Calculations on Y<sub>2</sub>Co<sub>2</sub>Te (space group P-6m2, #187) with MACE-MPA-0 (machine-learned potential) yield an elastic constant C44 of 35.07 GPa, a Poisson's ratio (Hill average) of 0.310, a longitudinal speed of sound in a polycrystal of 4.378 km/s, a transverse speed of sound in a polycrystal of 2.299 km/s and an elastic Debye temperature of 271.5 K.
With hybrid DFT (HSE06), we obtain for L12 CrPt<sub>3</sub> (space group Pm-3m, #221) (under biaxial strain of -1.5% in the (001) plane) a lowest optical phonon at the zone centre (negative if imaginary) of 119.1 cm⁻¹.
Calculations on ordered ZrS<sub>1.5</sub>Se<sub>0.5</sub> (space group Pm, #6) with rVV10 (remark: without LO-TO splitting) yield a top optical phonon of 308 cm⁻¹.
With HSEsol, we obtain for ordered Hf<sub>0.2</sub>Zr<sub>0.8</sub>S<sub>0.6</sub>Se<sub>1.4</sub> (space group P3m1, #156) a calculated band gap of 0.94 eV.
Calculations on OsHCl<sub>6</sub> (space group C2/m, #12) (pressure: 2 GPa) with B1WC yield a largest spin moment on one atom of 1.878 μB.
With r²SCAN+SOC, we obtain for Sn<sub>5</sub>GeSi<sub>3</sub>C<sub>3</sub> (space group Cm, #8) ((010) in-plane biaxial strain of +2%, no out-of-plane cell relaxation) a density of states within about 0.4 eV of the Fermi level of 0.097 states/eV per atom.
Calculations on ZrIr<sub>7</sub> (space group Fm-3m, #225) with DFT (r2SCAN) yield a density of states within about 0.2 eV of the Fermi level of 0.689 states/eV per atom.
Calculations on TaMoIr<sub>10</sub> (space group C2/m, #12) with WC (remark: doubtful: it includes the strain energy of another functional's geometry) yield an energy of mixing from MoIr5 and TaIr5 in the Cmmm structure of -1.121 meV/atom.